formula; symmetry; system; method; remark; result
cubic CoCuAl2; Fm-3m, no. 225; -; WC; -; "DOS within ~0.2 eV of EF 0.519 states/eV per atom; Fermi velocity averaged over the Fermi surface 5.492 10⁵ m/s"
monoclinic Ta3NbC(110) surface; C2/m, no. 12; d_slab = 12.5 Å; r²SCAN+SOC; -; DOS within ~0.2 eV of EF 0.748 states/eV per atom
orthorhombic Mg2ScSn3(100) surface; Cmmm, no. 65; d_slab = 4.5 Å; HSE06; doubtful; DOS within ~0.2 eV of EF 0.626 states/eV per atom
FeSi-type PdAl; -; -; LDA; doubtful; DOS within ~0.2 eV of EF 0.250 states/eV per atom
tetragonal TiFe2Al5(100) surface; I4/mmm, no. 139; d_slab = 3.9 Å; HSE12s; doubtful; DOS within ~0.2 eV of EF 0.366 states/eV per atom
V2GaC; R-3m; -; PBEsol; -; "DOS within ~0.2 eV of EF 0.599 states/eV per atom; Fermi velocity averaged over the Fermi surface 3.232 10⁵ m/s"
rhombohedral Ta6Zn7(10-11) surface; R-3m, no. 166; d_slab = 8.5 Å; r²SCAN; -; DOS within ~0.2 eV of EF 0.863 states/eV per atom
monoclinic HfZrCoSi2(010) surface; C2/m, no. 12; d_slab = 7.7 Å; r²SCAN+rVV10; -; DOS within ~0.2 eV of EF 0.833 states/eV per atom
tetragonal LaNbPO(100) surface; P4/nmm, no. 129; d_slab = 6.0 Å; HSE06; -; DOS within ~0.2 eV of EF 0.451 states/eV per atom
Ba2YS3; -; slab cut parallel to the (010) plane, film thickness ~13 Å, plane indexed on the ordered lattice, Te replacing the outermost S atoms; HSE06; -; DOS within ~0.2 eV of EF 0.333 states/eV per atom
Pt6Ni2Al; -; (001) film, about 8 Å thick (on the ordered crystal's own axes); r²SCAN; -; "DOS within ~0.2 eV of EF 0.952 states/eV per atom; spin polarization P close to the Fermi level -26.69 %; maximum spin magnetic moment on a single atom 0.855 μ_B"
tetragonal VW3Cr4(110) surface; P4/mmm, no. 123; d_slab = 4.2 Å; r²SCAN+rVV10; -; DOS within ~0.2 eV of EF 1.362 states/eV per atom